Simulation summary

Ca2Pd3 (Cmce), (110) surface, 9.4 Å film by r²SCAN+rVV10 => density of states within about 0.2 eV of the Fermi level 0.401 states/eV per atom
LaCu2P2 (I4/mmm), (101)-oriented surface, 11.0 Å thick by PBEsol => density of states within about 0.2 eV of the Fermi level 0.314 states/eV per atom
Mo2ReSe6 (Cm) by WC => density of states within about 0.2 eV of the Fermi level 0.470 states/eV per atom
In6AsSb5 (Amm2), (010)-oriented surface, 8.9 Å thick by vdW-DF-cx => density of states within about 0.2 eV of the Fermi level 0.473 states/eV per atom
Zr2Ge (P4/nmm), (001) surface, 7.7 Å film by HSE06 => density of states within about 0.2 eV of the Fermi level 0.995 states/eV per atom
Ir8Rh, (100) film, about 8 Å thick ({110} on the underlying cubic axes) by vdW-DF-cx => density of states within about 0.2 eV of the Fermi level 1.164 states/eV per atom
ZrTa2NbN4 (P-6m2), (11-20)-oriented surface, 6.0 Å thick by r²SCAN+D3(BJ) => density of states within about 0.2 eV of the Fermi level 0.513 states/eV per atom
NbPd2 (I4/mmm), (100) surface, 8.4 Å film by mBEEF => density of states within about 0.2 eV of the Fermi level 0.782 states/eV per atom